Q: What does ωB97M-V//r2SCAN+rVV10 give for Mo(CO)6 adsorbed on a full inhibitor layer of bis(dimethylamino)dimethylsilane (bound by SiMe2(NMe2)2 + H* → SiC4H12N* + C2H7N; 2.1 per nm²), less one molecule per cell, on amorphous SiO2 with 4.1 OH/nm² (1.45 nm² periodic slab model) (remark: not checked against measurements; one patch of a glass that a learned potential made; the reference layer relaxed to a lower form; the slab has a lower form)?
A: The molecular adsorption energy (negative if bound) is -0.65 eV.

Task: estimate the optB88-vdW//r2SCAN+rVV10 result for (1,3-cyclohexadiene)(p-cymene)ruthenium adsorbed on clean Ru(0001) (1.01 nm² periodic slab model) (remark: not checked against measurements; crowded by its periodic images; the adsorbed molecule has a nearly broken bond).
Answer: molecular adsorption energy (negative if bound) -2.74 eV

Q: What does rev-vdW-DF2//r2SCAN+rVV10 give for (ethylcyclopentadienyl)(pyrrolyl)ruthenium adsorbed on β-Si3N4(0001) with 6.0 OH and 6.0 NH per nm² (1.50 nm² cell) (remark: not checked against measurements; the slab has a lower form)?
A: The molecular adsorption energy (negative if bound) is -0.98 eV.

Task: estimate the ωB97M-V//r2SCAN+rVV10 result for dichlorobis(cyclopentadienyl)hafnium adsorbed on a full inhibitor layer of acetylacetone (enol) (bound by Hacac + OH* → C5H7O2* + H2O; 3.3 per nm²) on amorphous HfO2 with 6.7 OH per nm² (1.19 nm² cell) (remark: not checked against measurements; one patch of a glass that a learned potential made).
Answer: molecular adsorption energy (negative if bound) -0.82 eV